First-principles data

With PBEsol, we obtain for tetragonal Cs2 F1 Rb1 Te1 (P4/mmm, No. 123) a bulk modulus K of 19 GPa. With N12, we obtain for tetragonal Au2 Cd1 Si1 Te4 (I-42m, No. 121) a bulk modulus K of 51 GPa. With PBEsol, we obtain for Ti6NbMoC4 (R3m) a bulk modulus K of 170 GPa. Calculations on trigonal Hf2 Se4 Sn1 Te2 (P3m1, No. 156) with r2SCAN+rVV10 yield a bulk modulus K of 31 GPa.